DFT results

SnHf₂S₂Se₄ (P3m1, no. 156) by rVV10 → C13 12.72 GPa, C33 39.66 GPa, C44 9.24 GPa, Poisson's ratio (Voigt–Reuss–Hill average) 0.254
TaAl₂C₃ (P-3m1, no. 164), (10-10) in-plane biaxial strain of -2% by GGA-PBEsol → lowest optical-branch frequency at the BZ center (negative for an imaginary mode) 93.26 1/cm
ZrMg₂S₃O (Cm, no. 8) by r²SCAN → reciprocal of the direction-averaged inverse hole effective mass 0.694 m₀, largest normal-mode wavenumber at the simulation cell's Brillouin-zone center 539.6 1/cm
Cu₄HfLi (F-43m, no. 216) by LAK (remark: doubtful: it includes the strain energy of another functional's geometry) → formation energy -0.03 eV atom⁻¹
VNO (I4₁md, no. 109), constrained to the NbNO lattice by PBE0-1/3 → calculated band gap 2.87 eV
Zn₄HgTe₅ (R3m, no. 160), external pressure of 1 GPa by HSE → calculated minimum direct band gap 1.358 eV
Cd₃LiNaO₄ (Cm, no. 8) by MACE-MPA-0 (machine-learned potential) (remark: without LO-TO splitting) → ω_max(Γ) 498 1/cm
Sr3Sc2O5S (P4/mmm), +1.5% biaxial strain in the (001) plane by HSE06+BSE → refractive index at λ = 589 nm from the Bethe–Salpeter equation 2.272
Zn₂Au₂CaBa (P-3m1, no. 164) by r²SCAN → ρ_calc 7.882 g/cm³, average nearest-neighbor distance ⟨d_NN⟩ 2.878 angstrom, a-axis lattice constant 4.581 angstrom, unit-cell parameter c 8.138 angstrom, ⟨d⟩ from the Au site to its 3 NNs 2.645 angstrom
Al₂AgZr (P4/mmm, no. 123), constrained to the ZrCuAl₂ lattice by GGA-PBEsol → basal-plane ρλ 15.80 10⁻¹⁶ Ω m², out-of-plane (c-axis) ρλ product 10.55 10⁻¹⁶ Ω m²
BiNaK₂ (P6₃/mmc, no. 194), (0001) in-plane biaxial strain of -2% by HSE → a-axis lattice constant 5.612 angstrom, unit-cell parameter c 11.34 angstrom, ρ_calc 3.331 g/cm³, average nearest-neighbor distance ⟨d_NN⟩ 3.476 angstrom, shortest center-to-vertex distance in the K coordination polyhedron 3.711 angstrom, longest K–X distance (X = first-shell neighbor) 3.813 angstrom
Pd₂LaSi (R-3m, no. 166) by TM → formation energy -0.81 eV atom⁻¹